Computed values

We ran PET-MAD-S 1.6 (machine-learned potential) on a two-dimensional structure of SnTeSe (remark: doubtful: the cell and its end members may not have kept one structure) and found that its enthalpy of mixing from the two-dimensional end members SnTe2 and SnSe2 of the same structure type is 13.96 meV per atom. We ran PET-MAD-S 1.6 (machine-learned potential) on a two-dimensional structure of Sn3Te4Se2 (remark: doubtful: the cell and its end members may not have kept one structure) and found that its enthalpy of mixing from the two-dimensional end members SnTe2 and SnSe2 of the same structure type is 9.002 meV per atom.